DFT results

Within LAK on r²SCAN geometries, a Zn atom (bonded to 4 O; 2.88 Å from the defect) at an O vacancy holding one H (charge -1; as H on metal; the missing O was bonded to 1 Ga and 2 Zn; nearest metals Ga at 1.5 Å, Zn at 1.5 Å, Zn at 1.9 Å, Zn at 3.1 Å and Zn at 3.2 Å) in a-GaZnO (Ga:Zn = 1:5) (remark: such values missed their lab check; a learned potential made the glass; it may ionize in a larger cell; metals trap two of the electrons, and in HSE06 such forms are almost never as stable as charge +1) is found to have a ⁶⁷Zn quadrupole coupling constant (C_Q) of -20.5 MHz.